Task: estimate the r²SCAN result for Ag₃F₃O₃W (R3).
Answer: B/G ratio 6.27, P-wave velocity VP 3.14 km s⁻¹, shear wave velocity 1.14 km s⁻¹, Debye velocity 1.29 km s⁻¹, θD 159 K and minimum phonon thermal conductivity 0.52 W/(m K)

Q: What does r²SCAN give for Al₄Ca₂Sr (Immm) (remark: metallic, and in good metals electrons carry most of the heat)?
A: The B/G ratio is 1.32, the P-wave velocity VP is 5.49 km s⁻¹, the shear wave velocity is 3.37 km s⁻¹, the Debye velocity is 3.72 km s⁻¹, the θD is 368 K and the minimum phonon thermal conductivity is 0.75 W/(m K).

Q: What does r²SCAN give for Ga₈La₃Pd₃ (Immm) (remark: metallic, and in good metals electrons carry most of the heat)?
A: The B/G ratio is 2.03, the P-wave velocity VP is 4.37 km s⁻¹, the shear wave velocity is 2.38 km s⁻¹, the Debye velocity is 2.66 km s⁻¹, the θD is 294 K and the minimum phonon thermal conductivity is 0.70 W/(m K).

Task: estimate the r²SCAN result for Pt2Ag3Au (P-3m1) (remark: metallic, and in good metals electrons carry most of the heat).
Answer: B/G ratio 3.39, P-wave velocity VP 3.83 km s⁻¹, shear wave velocity 1.76 km s⁻¹, Debye velocity 1.99 km s⁻¹, θD 233 K and minimum phonon thermal conductivity 0.63 W/(m K)